DFT results

nickel monoaluminide (NiAl) (Pm-3m, cubic), point defect Sb(Ni) by LAK + defect scattering theory (remark: not checked against measurements; may not be converged with the cell's size) -> residual resistivity increase per at.% of defects, dilute limit 5.59 μΩ cm per at.%
H-loss step CH2CH* → CH2C* + H* on the ScSi(010) slab (Sc/Si-terminated, bulk cell edges c < a < b) by rev-vdW-DF2 -> C–H distance in the transition state, breaking bond 1.79 angstrom, magnitude of the imaginary frequency at the transition state in the rigid-slab approximation 679 cm^-1, net QTAIM charge on the adsorbate in the transition state -2.10 e, zero-point vibrational energy correction to the forward reaction barrier -0.20 eV
reaction FeBr(CO)3⁺(g) → FeBr(CO)2⁺(g) + CO(g) by ωB97M-V//ωB97X-D3(BJ) (remark: not checked against measurements; far from the other functionals) -> dissociation energy at 0 K 0.80 eV
ordered Hf0.5Zr0.5O2 (Cmmm, orthorhombic), point defect Cu(i), chemical potentials referenced to the elemental phases by rev-vdW-DF2 with HSE06 band edges (remark: a lower state may be missing; not checked against measurements) -> formation energy (E_F = E_g/2) 1.80 eV, energetically most favorable charge state, Fermi level halfway between VBM and CBM 1 e
intermediate of the gas-phase silylation Ir(acac)(CO)2 + Si2H6 → Ir(SiH3)(CO)2 + SiH3OC(CH3)(CHC(CH3)(O)), singlet, whose only reacting bonds are the old Ir-O and the new Ir-Si; acac: acetylacetonate by PBE0-D3(BJ)//ωB97X-D3(BJ) (remark: not checked against measurements) -> ΔH(298 K) relative to separated reactants -61.7 kJ/mol
c-boron nitride, (C(B) + H(i)) complex, charge-state-specific ground-state geometry by HSE06 (remark: not checked against measurements) -> relaxation volume of the defect with charge +1, electron chemical potential at the VBM 4.2 Å^3, V_rel (q = +1, E_F = CBM) 4.7 Å^3, linear strain dependence of the formation energy under in-plane biaxial tension on (001), defect charge +1, Fermi level pinned at the valence band edge -164 meV/%, strain derivative of the defect formation energy for uniaxial stress along [110] (tensile strain positive), charge state +1, E_F at the VBM, minimum over defect orientations -183 meV/%, max. dE_f/dε over orientations (uniaxial stress ∥ [110], tensile ε > 0, q = +1, E_F = E_VBM) 18 meV/%
third intermediate in the aqueous cleavage of the Si-O bond of Si(NHSiH3)2(OH)-OSiH3 (a cluster model of silicon oxynitride) by H3PO4, 3 further explicit waters, etchant at 1 mol/L, associative path; at this point: adduct by B3LYP-D4/C-PCM -> distance between the central Si and the leaving O 1.708 angstrom
amorphous Si36N22C28H54 (SiCN:H, [H] = 39 at.%), reaction Si-H + NH3 → Si-NH2 + H2 of one molecule with one Si-H bond, at one 1.49 Å bond picked as typical, with the attacked Si bonded to 2 H and 2 C, and the leaving H to 1 Si, at the transition state by r2SCAN+rVV10 (remark: the glass is a bond-switching model) -> imaginary frequency (rest of the glass fixed) 586 cm^-1, leaving-group distance d(Si–H_lg) at the attacked Si 2.17 angstrom, Si–N distance (attacked atom to the molecule's N) 1.83 angstrom, r(N_mol···H_transferred) 1.09 angstrom, r(H···H) between the transferring and leaving atoms 1.38 angstrom
bare NiSi(010), in the setting Pnma, whose b is the shortest axis, surface Ni atom (bonded to 4 Si, and to Cl of the adsorbate; 0.2 Å above the adsorbate-free surface's top heavy atom; one of 2 alike) beside intact adsorbed SiCl4, coverage 0.89 per nm² by r2SCAN+rVV10 (remark: the thin slab distorts; the surface is metastable, as it has a lower form; at best metastable, as a reacted form is lower) -> Ni-Si bond length (min) 2.25 angstrom, longest Ni–Si bond 2.37 angstrom, distance from surface Ni to the bonded Cl atom of the adsorbate 2.34 angstrom
gaseous Ge(allyl)Cl3⁺, doublet, cation of: (allyl)trichlorogermane by ωB97X-D3(BJ) -> shortest distance from the central germanium atom to a ligand carbon atom 2.100 angstrom, center-to-ligand d_max(Ge–C) 3.566 angstrom, germanium–chlorine distance (centre to ligand) 2.090 angstrom, smallest ∠(Cl–Ge–Cl) 113 °, maximum Cl-Ge-Cl angle 114 °, smallest Cl-Ge-allyl angle 86 degrees
C (Fd-3m), interstitial Mg, charge +2 by HSE06 (remark: from a small supercell, whose images affect the defect strongly) -> radial distance R of the 4 nearest C atoms from Mg 1.72 angstrom, spring constant along the Mg–C axis for each of the 4 nearest C atoms 33.1 eV/Å², 5th to 10th shortest Mg–C interatomic distance 1.90 angstrom, bond-stretching force constant k between Mg and its 5th through 10th closest C atoms 15.8 eV/Å²
Ta (Im-3m), C trapped at a vacancy, C next to 6 Ta, including the vacancy's formation, C taken from diamond by PBEsol on rescaled r2SCAN geometries (remark: not checked against measurements) -> dissolution energy neglecting zero-point vibrations 1.82 eV